crystal, space group, case, theory, tensile surface stress τ averaged over in-plane directions [N/m]
Sr3Ga2P4(101) surface, C2/c, Ga termination above P, r2SCAN meta-GGA, 0.4
HoCd2, P6/mmm, "(10-11) surface, ending in Cd over Ho", r2SCAN meta-GGA, 0.6
Bi2O2(SeO4), Ccce, "(110) slab, O termination above Bi", r2SCAN meta-GGA, -0.1
La4B4Br5(10-1) surface, C2/m, Br termination above LaBr2, r2SCAN+rVV10, 0.1
Ba2Cu2IrO6(01-12) surface, R-3m, BaO termination above Cu, r2SCAN meta-GGA, 0.0
LaPt5(10-11) surface, P6/mmm, half a layer of Pt termination above Pt and LaPt2, r2SCAN meta-GGA, 1.8
AgBiP2S6, P-1, "(01-1) surface, ending in S over S and 2 S", r2SCAN+rVV10, 0.0
La7Pd3(10-10) surface, P63mc, La termination above 2 La, r2SCAN meta-GGA, 1.0
SrCu2Ga5(100) surface, Immm, SrCu2Ga5 termination above SrCu2Ga5, r2SCAN meta-GGA, 1.9
Sr2CaSn5(111) surface, Cmcm, Ca termination above Sr, r2SCAN meta-GGA, 0.4
B2AsP, P-4m2, "(001) surface, ending in half a plane of As over B", r2SCAN meta-GGA, 2.5
tetragonal Mo5Si3, I4/mcm, "(100) surface, ending in Mo over Si", r2SCAN meta-GGA, 2.5
ZrIr3B4(0001) surface, P63/m, half a layer of B termination above ZrIr3B3, r2SCAN meta-GGA, 3.5
Cr2B3, Cmcm, "(131) surface, ending in B over CrB2", r2SCAN meta-GGA, 4.5
beta-WP2(010) surface, -, P termination above W, r2SCAN meta-GGA, 1.9
α-SnS, Pnma, "(101) surface, ending in Sn over Sn and S", r2SCAN+rVV10, 0.8